crystal	system	theory	remark	result
amorphous Si3N4 with 4.3 NH2 and 4.3 NH per nm²	reaction [CHO2]* + MoO2Cl2 → Cl* + [CHO2]MoO2Cl at a full inhibitor layer of HCOOH (bound by HCOOH + NH2* → CHO2* + NH3; 4.3 per nm²), 1.16 nm² cell, gas at 10 Pa	transition-state theory on r2SCAN+rVV10	not checked against measurements; from a constrained structure, not a true saddle; its edge-sharing tetrahedra may be unusually reactive; one patch of a glass that a learned potential made; the slab has a lower form; with estimated vibrations	k$_{B}$ T² d ln k/dT for the reaction from the adsorbed state at 400 °C 0.53 eV; log10 of the pre-exponential factor for the reaction from the adsorbed state in s⁻¹ at 400 °C 13.2; log10[k(400 °C)/s⁻¹] for the adsorbed precursor state reacting 9.3; base-10 logarithm of the reactive sticking coefficient, 400 °C -2.9
gaseous methoxo(methyl)bis(methylcyclopentadienyl)hafnium (Hf(MeCp)2Me(OMe))	C atom (bonded to 3 H and O), isolated molecule	r2SCAN ΔSCF on r2SCAN+rVV10 geometries	its lab check passed, but lacked some of these elements	E$_{B}$(C 1s) (E$_{vac}$ = 0, calibrated to one experimental line) 291.73 eV; ΔBE(C 1s) vs. gas-phase CH$_{4}$ (reference C bonded to 4 H) 0.89 eV; initial-state contribution to the C 1s core-level shift relative to C bonded to 4 H in gas-phase CH$_{4}$ 1.65 eV; C 1s final-state shift (screening part only) vs. C bonded to 4 H in CH$_{4}$(g) -0.76 eV
amorphous HfO$_{2}$ with 6.7 OH/nm²	(cyclopentadienyl)tris(dimethylamido)hafnium adsorbed on a full inhibitor layer of isopropanol (bound by iPrOH + OH* → C3H7O* + H2O; 5.0 per nm²), 1.19 nm² cell, gas at 10 Pa	transition-state theory on HSE06-D3(BJ)//r2SCAN+rVV10	not checked against measurements; one patch of a glass that a learned potential made; with estimated vibrations	log₁₀ of the equilibrium fractional surface coverage of the undissociated molecule at 250 °C, reactions excluded -8.3
Ru growth on Ru(0001) by thermal ALD with EBBDRu followed by N$_{2}$O	doses: 10 Pa for 2 s then 100 Pa for 10 s, with 5 s purges, PhEt: ethylbenzene	a mean-field microkinetic model on optB88-vdW//rev-vdW-DF2 (worse than guessing on published processes)	this model missed its lab check; the precursor already loosens a ligand as it lands; the model has no sink for the precursor's carbon, so any that stays limits growth; no sign that the precursor is stable	ALD window upper limit (scan range 50–400 °C) 400 °C